Relaxed structures from a DFT study of cyclo[CH2CH2CHCHCH] adsorbed on Al-terminated D023-ZrAl3(110)

They can include metastable forms and reference structures, such as a clean host or a free molecule. Learned potentials proposed many of the starting structures, and made any amorphous part.

A slab (Al66C5H7Zr18), relaxed in rev-vdW-DF2 with the first 48 atoms held:
96
Lattice="12.1265 0 0 -0.2084 12.1247 0 0 0 25" pbc="T T F"
Al 6.063 0 6
Al 0.993 1.01 6
Al 8.05 2.021 6
Al 2.979 3.031 6
Al 10.036 4.042 6
Al 4.966 5.052 6
Al -0.104 6.062 6
Al 6.952 7.073 6
Al 1.882 8.083 6
Al 8.938 9.094 6
Al 3.869 10.104 6
Al 10.925 11.114 6
Al 3.529 0.505 7.417
Zr 10.662 1.439 7.417
Zr 5.437 2.602 7.417
Al 0.444 3.537 7.417
Al 7.502 4.546 7.417
Zr 2.508 5.481 7.417
Zr 9.41 6.644 7.417
Al 4.416 7.579 7.417
Al 11.474 8.588 7.417
Zr 6.481 9.523 7.417
Zr 1.256 10.685 7.417
Al 8.389 11.62 7.417
Al 6.063 0 8.834
Al 0.993 1.01 8.834
Al 8.05 2.021 8.834
Al 2.979 3.031 8.834
Al 10.036 4.042 8.834
Al 4.966 5.052 8.834
Al -0.104 6.062 8.834
Al 6.952 7.073 8.834
Al 1.882 8.083 8.834
Al 8.938 9.094 8.834
Al 3.869 10.104 8.834
Al 10.925 11.114 8.834
Zr 3.451 0.581 10.25
Al 10.584 1.516 10.25
Al 5.515 2.525 10.25
Zr 0.522 3.46 10.25
Zr 7.423 4.623 10.25
Al 2.43 5.558 10.25
Al 9.488 6.567 10.25
Zr 4.495 7.502 10.25
Zr 11.396 8.665 10.25
Al 6.403 9.599 10.25
Al 1.334 10.608 10.25
Zr 8.467 11.543 10.25
Al 6.067 0.003 11.584
Al 8.05 2.022 11.584
Al 10.036 4.04 11.586
Al -0.103 6.063 11.586
Al 1.881 8.084 11.583
Al 3.867 10.101 11.584
Al 0.999 1.017 11.712
Al 2.973 3.026 11.712
Al 4.981 5.067 11.715
Al 6.941 7.061 11.72
Al 8.951 9.105 11.72
Al 10.911 11.1 11.716
Zr 10.65 1.439 13.043
Zr 5.45 2.604 13.044
Zr 2.508 5.495 13.04
Zr 9.425 6.63 13.045
Zr 6.467 9.537 13.042
Zr 1.256 10.673 13.043
Al 0.574 3.409 13.43
Al 7.455 4.605 13.403
Al 4.475 7.535 13.398
Al 11.415 8.634 13.404
Al 8.434 11.564 13.398
Al 3.397 0.636 13.46
Al 6.038 0.009 14.229
Al 8.049 2.021 14.228
Al 10.061 4.03 14.232
Al -0.09 6.038 14.232
Al 1.883 8.085 14.228
Al 3.86 10.13 14.228
Al 5.004 5.099 14.508
Al 6.946 7.067 14.525
Al 8.945 9.101 14.525
Al 10.88 11.077 14.509
Al 0.896 0.906 14.689
Al 3.078 3.138 14.686
H 2.647 11.726 16.626
H 4.486 1.329 16.686
H 0.681 3.241 16.698
C 1.246 1.102 16.819
C 1.476 2.496 16.796
C 2.856 2.819 16.804
H 3.152 3.816 17.149
H 0.275 0.73 17.164
C 2.546 0.429 17.285
C 3.608 1.576 17.305
H 3.985 1.751 18.326
H 2.198 12.121 18.289

A slab (Al66C5H7Zr18), relaxed in rev-vdW-DF2 with the first 48 atoms held:
96
Lattice="12.1265 0 0 -0.2084 12.1247 0 0 0 25" pbc="T T F"
Al 6.063 0 6
Al 0.993 1.01 6
Al 8.05 2.021 6
Al 2.979 3.031 6
Al 10.036 4.042 6
Al 4.966 5.052 6
Al -0.104 6.062 6
Al 6.952 7.073 6
Al 1.882 8.083 6
Al 8.938 9.094 6
Al 3.869 10.104 6
Al 10.925 11.114 6
Al 3.529 0.505 7.417
Zr 10.662 1.439 7.417
Zr 5.437 2.602 7.417
Al 0.444 3.537 7.417
Al 7.502 4.546 7.417
Zr 2.508 5.481 7.417
Zr 9.41 6.644 7.417
Al 4.416 7.579 7.417
Al 11.474 8.588 7.417
Zr 6.481 9.523 7.417
Zr 1.256 10.685 7.417
Al 8.389 11.62 7.417
Al 6.063 0 8.834
Al 0.993 1.01 8.834
Al 8.05 2.021 8.834
Al 2.979 3.031 8.834
Al 10.036 4.042 8.834
Al 4.966 5.052 8.834
Al -0.104 6.062 8.834
Al 6.952 7.073 8.834
Al 1.882 8.083 8.834
Al 8.938 9.094 8.834
Al 3.869 10.104 8.834
Al 10.925 11.114 8.834
Zr 3.451 0.581 10.25
Al 10.584 1.516 10.25
Al 5.515 2.525 10.25
Zr 0.522 3.46 10.25
Zr 7.423 4.623 10.25
Al 2.43 5.558 10.25
Al 9.488 6.567 10.25
Zr 4.495 7.502 10.25
Zr 11.396 8.665 10.25
Al 6.403 9.599 10.25
Al 1.334 10.608 10.25
Zr 8.467 11.543 10.25
Al 6.063 0.003 11.587
Al 8.05 2.02 11.583
Al 10.033 4.04 11.583
Al -0.101 6.065 11.585
Al 1.883 8.083 11.583
Al 3.868 10.104 11.585
Al 0.998 1.014 11.706
Al 2.972 3.023 11.717
Al 4.98 5.067 11.716
Al 6.94 7.062 11.72
Al 8.95 9.106 11.72
Al 10.91 11.099 11.716
Zr 10.65 1.441 13.044
Zr 5.45 2.604 13.041
Zr 2.51 5.494 13.043
Zr 9.425 6.631 13.043
Zr 6.468 9.538 13.045
Zr 1.258 10.673 13.042
Al 3.401 0.632 13.427
Al 7.455 4.605 13.399
Al 4.477 7.533 13.402
Al 11.418 8.631 13.397
Al 8.438 11.562 13.406
Al 0.576 3.411 13.455
Al 6.039 0.015 14.233
Al 8.05 2.022 14.228
Al 10.06 4.036 14.227
Al -0.093 6.037 14.23
Al 1.883 8.082 14.228
Al 3.858 10.128 14.23
Al 5.009 5.092 14.511
Al 6.947 7.067 14.525
Al 8.947 9.1 14.525
Al 10.892 11.068 14.509
Al 0.891 0.91 14.667
Al 3.077 3.13 14.701
H 11.676 2.895 16.569
H 3.093 0.628 16.693
H 1.287 4.512 16.744
C 2.371 1.444 16.793
C 2.736 2.831 16.765
C 0.988 1.256 16.867
H 0.564 0.289 17.15
H 3.729 3.077 17.164
C 0.337 2.579 17.274
C 1.518 3.6 17.318
H 11.975 2.477 18.257
H 1.719 3.919 18.354

A slab (Al66C5H7Zr18), relaxed in rev-vdW-DF2 with the first 48 atoms held:
96
Lattice="12.1265 0 0 -0.2084 12.1247 0 0 0 25" pbc="T T F"
Al 6.063 0 6
Al 0.993 1.01 6
Al 8.05 2.021 6
Al 2.979 3.031 6
Al 10.036 4.042 6
Al 4.966 5.052 6
Al -0.104 6.062 6
Al 6.952 7.073 6
Al 1.882 8.083 6
Al 8.938 9.094 6
Al 3.869 10.104 6
Al 10.925 11.114 6
Al 3.529 0.505 7.417
Zr 10.662 1.439 7.417
Zr 5.437 2.602 7.417
Al 0.444 3.537 7.417
Al 7.502 4.546 7.417
Zr 2.508 5.481 7.417
Zr 9.41 6.644 7.417
Al 4.416 7.579 7.417
Al 11.474 8.588 7.417
Zr 6.481 9.523 7.417
Zr 1.256 10.685 7.417
Al 8.389 11.62 7.417
Al 6.063 0 8.834
Al 0.993 1.01 8.834
Al 8.05 2.021 8.834
Al 2.979 3.031 8.834
Al 10.036 4.042 8.834
Al 4.966 5.052 8.834
Al -0.104 6.062 8.834
Al 6.952 7.073 8.834
Al 1.882 8.083 8.834
Al 8.938 9.094 8.834
Al 3.869 10.104 8.834
Al 10.925 11.114 8.834
Zr 3.451 0.581 10.25
Al 10.584 1.516 10.25
Al 5.515 2.525 10.25
Zr 0.522 3.46 10.25
Zr 7.423 4.623 10.25
Al 2.43 5.558 10.25
Al 9.488 6.567 10.25
Zr 4.495 7.502 10.25
Zr 11.396 8.665 10.25
Al 6.403 9.599 10.25
Al 1.334 10.608 10.25
Zr 8.467 11.543 10.25
Al 6.061 0 11.584
Al 8.054 2.019 11.584
Al 10.037 4.037 11.584
Al -0.104 6.065 11.584
Al 1.882 8.086 11.583
Al 3.865 10.104 11.583
Al 1.009 1.025 11.718
Al 2.98 3.03 11.701
Al 4.984 5.07 11.723
Al 6.934 7.054 11.723
Al 8.939 9.092 11.7
Al 10.91 11.098 11.718
Zr 10.668 1.435 13.035
Zr 5.46 2.592 13.042
Zr 2.5 5.501 13.045
Zr 9.419 6.62 13.042
Zr 6.46 9.53 13.045
Zr 1.244 10.697 13.053
Al 3.454 0.579 13.426
Al 0.533 3.438 13.45
Al 7.445 4.601 13.414
Al 4.476 7.519 13.417
Al 11.396 8.662 13.428
Al 8.488 11.534 13.444
Al 6.069 -0.001 14.23
Al 8.074 2.005 14.229
Al 10.052 4.018 14.228
Al -0.103 6.056 14.23
Al 1.873 8.099 14.23
Al 3.853 10.112 14.229
Al 3.018 3.057 14.485
Al 4.986 5.069 14.541
Al 6.935 7.052 14.541
Al 8.911 9.055 14.483
Al 1.018 0.993 14.684
Al 10.936 11.093 14.685
H 2.237 11.306 16.64
H 0.558 9.644 16.678
H 10.879 1.27 16.812
C 11.643 0.492 16.884
C 0.907 0.755 16.872
C 11.146 11.228 16.86
H 1.268 1.728 17.22
H 10.166 10.89 17.212
C 0.293 10.497 17.323
C 1.41 11.588 17.311
H 0.143 10.095 18.338
H 1.846 11.723 18.314

A slab (Al66C5H7Zr18), relaxed in rev-vdW-DF2 with the first 48 atoms held:
96
Lattice="12.1265 0 0 -0.2084 12.1247 0 0 0 25" pbc="T T F"
Al 6.063 0 6
Al 0.993 1.01 6
Al 8.05 2.021 6
Al 2.979 3.031 6
Al 10.036 4.042 6
Al 4.966 5.052 6
Al -0.104 6.062 6
Al 6.952 7.073 6
Al 1.882 8.083 6
Al 8.938 9.094 6
Al 3.869 10.104 6
Al 10.925 11.114 6
Al 3.529 0.505 7.417
Zr 10.662 1.439 7.417
Zr 5.437 2.602 7.417
Al 0.444 3.537 7.417
Al 7.502 4.546 7.417
Zr 2.508 5.481 7.417
Zr 9.41 6.644 7.417
Al 4.416 7.579 7.417
Al 11.474 8.588 7.417
Zr 6.481 9.523 7.417
Zr 1.256 10.685 7.417
Al 8.389 11.62 7.417
Al 6.063 0 8.834
Al 0.993 1.01 8.834
Al 8.05 2.021 8.834
Al 2.979 3.031 8.834
Al 10.036 4.042 8.834
Al 4.966 5.052 8.834
Al -0.104 6.062 8.834
Al 6.952 7.073 8.834
Al 1.882 8.083 8.834
Al 8.938 9.094 8.834
Al 3.869 10.104 8.834
Al 10.925 11.114 8.834
Zr 3.451 0.581 10.25
Al 10.584 1.516 10.25
Al 5.515 2.525 10.25
Zr 0.522 3.46 10.25
Zr 7.423 4.623 10.25
Al 2.43 5.558 10.25
Al 9.488 6.567 10.25
Zr 4.495 7.502 10.25
Zr 11.396 8.665 10.25
Al 6.403 9.599 10.25
Al 1.334 10.608 10.25
Zr 8.467 11.543 10.25
Al 8.046 2.022 11.608
Al 10.036 4.043 11.644
Al -0.101 6.066 11.57
Al 1.883 8.084 11.582
Al 3.868 10.103 11.582
Al 5.852 12.122 11.572
Al 0.997 1.026 11.714
Al 2.963 3.019 11.711
Al 4.982 5.06 11.714
Al 6.944 7.055 11.716
Al 8.95 9.108 11.711
Al 10.911 11.109 11.712
Zr 10.647 1.444 13.03
Zr 5.431 2.583 13.037
Zr 2.509 5.488 13.043
Zr 9.429 6.653 13.036
Zr 6.473 9.519 13.045
Zr 1.264 10.678 13.04
Al 3.449 0.566 13.415
Al 0.472 3.495 13.407
Al 7.516 4.538 13.384
Al 4.489 7.508 13.42
Al 11.415 8.664 13.408
Al 8.435 11.575 13.42
Al -0.089 6.098 14.207
Al 1.889 8.085 14.23
Al 3.865 10.096 14.231
Al 5.822 12.105 14.205
Al 7.998 1.977 14.388
Al 0.98 1.029 14.526
Al 2.965 3.023 14.528
Al 10.081 4.095 14.464
Al 5.004 5.048 14.521
Al 6.963 7.027 14.526
Al 8.949 9.099 14.531
Al 10.913 11.116 14.523
H 10.123 1.536 16.417
H 6.701 3.927 16.431
C 9.859 3.758 16.538
C 9.437 2.373 16.57
C 8.067 2.232 16.729
H 8.476 5.494 16.677
H 10.868 3.948 16.93
H 7.592 1.275 16.954
C 7.473 3.573 17.139
C 8.695 4.541 17.185
H 6.973 3.492 18.117
H 8.949 4.788 18.229
